{"compound": "Sb₂TiAlO₆", "space_group": "No. 25", "system": "keeping the Sb₂TiFeO₆ lattice", "method": "DFT-PBE", "density of states within about 0.2 eV of the Fermi level [states/eV per atom]": 0.269, "spin polarisation near the Fermi level [%]": 57.80, "largest spin moment on one atom [μB]": 0.467}
{"compound": "InGaNAs", "space_group": "No. 25", "method": "DFT-HSE06", "computed band gap [eV]": 0.0}
{"compound": "NaLiTa₂O₆", "space_group": "No. 146", "system": "under uniaxial strain of -4.5% in the [112̄0] direction", "method": "GW (G0W0 from PBE)", "computed band gap [eV]": 4.8}
{"compound": "SnZnO₂", "space_group": "No. 99", "method": "DFT-PBEsol", "remark": "doubtful", "mean electron effective mass [electron masses]": 0.32}
{"compound": "copper", "space_group": "No. 225", "method": "DFT (LDA)", "density of states within about 0.2 eV of the Fermi level [states/eV per atom]": 0.286, "mean Fermi velocity [10⁵ m/s]": 11.29}
{"compound": "Ta3TiC4", "space_group": "Cmmm", "method": "DFT-PBEsol", "formation energy [eV per atom]": -0.8}
{"compound": "Ba₃B₆Ge₂O₁₆", "space_group": "No. 2", "system": "-2% (001) biaxial strain", "method": "DFT-PBEsol", "longest distance from O to its first shell of neighbours [Å]": 1.503, "strain normal to the (001) plane [%]": 1.103}
{"compound": "NiAl7", "space_group": "I4/mmm", "system": "+3.6% biaxial strain in the (001) plane, other dimensions held", "method": "DFT-PBEsol", "remark": "without LO-TO splitting", "highest zone-center phonon frequency [cm⁻¹]": 334}
{"compound": "SnTiO₃", "system": "two-dimensional crystal", "method": "DFT-PBEsol", "ionization potential [eV]": 5.4}
{"compound": "LuInGa₂O₆", "space_group": "No. 164", "method": "MACE-MPA-0 (machine-learned potential)", "volume [Å³ per atom]": 12}
{"compound": "carbon", "system": "two-dimensional crystal, +1.6% in-plane biaxial strain", "method": "PET-OMat-S (machine-learned potential)", "lowest optical phonon at the zone centre (negative if imaginary) [cm⁻¹]": 870.2}
{"compound": "L12 PdPt₃", "method": "DFT-PBE", "remark": "doubtful", "mean Fermi velocity [10⁵ m/s]": 2.767}